[CHGNet 0.3.0 (machine-learned potential)] Sr4ZrPb3O12 in P-1, (010) in-plane biaxial strain of +0.8%: volume per atom = 15.2 A^3/atom
[r²SCAN] Ca2Pd2Mg in Immm: average DOS within approximately ±0.2 eV of the Fermi level = 0.399 states/eV per atom, intraband plasma frequency ωp (isotropic average) = 5.107 eV, ⟨ρλ⟩ (orientational average) = 14.56 10⁻¹⁶ Ω m²
[MS2] Ta3Pd in Pm-3n: enthalpy of formation = -0.17 eV atom⁻¹
[BLYP] ZnO2 in Pa-3: frequency of the lowest Γ-point optical mode (negative values denote imaginary frequencies) = 95.93 cm⁻¹
[r²SCAN] In4AlP5 in Imm2: theoretical density = 4.329 g/cm³, mean nearest-neighbour (NN) spacing = 2.480 Å, cell length a = 4.115 Å, cell parameter along the b axis = 20.58 Å, lattice parameter c = 5.810 Å, mean bond length at the P site for 4-fold coordination = 2.520 Å
[PET-OMAD-S (machine-learned potential)] ordered SnZnSe1.5Te0.5 in Cm: K0 = 37 GPa
[LAK] ZnO in R3m, +1.5% uniaxial strain along [0001]: theoretical band-gap energy = 1.40 eV [measured: unstrained ZnO (wurtzite, P63mc): band gap = 3.44 eV (direct, low temperature)]
[SCAN+rVV10] Au2CdSiSe2Te2 in C2: conduction-band effective mass = 0.21 mₑ
[PET-OMat-S (machine-learned potential)] Pt3PdSi2 in Cm (remark: doubtful): volume per atom = 15.7 A^3/atom
[GGA-PBEsol] ordered MgIn1.5Al0.5O4 in R-3m: elastic modulus C13 = 92.17 GPa, elastic modulus C33 = 264.8 GPa, elastic modulus C44 = 62.61 GPa, νH = 0.306, longitudinal sound speed in the polycrystalline material = 6.613 km s⁻¹, polycrystalline transverse sound velocity = 3.499 km s⁻¹
[HSE] SrPb5Te6 in C2/m, under an applied pressure of 1.5 GPa: cell length a = 7.937 Å, cell parameter along the b axis = 13.74 Å, lattice parameter c = 7.935 Å, theoretical density = 7.687 g/cm³, mean nearest-neighbour (NN) spacing = 3.221 Å
[DD-r2SCANH] Al3P2As in Imm2: theoretical band-gap energy = 2.36 eV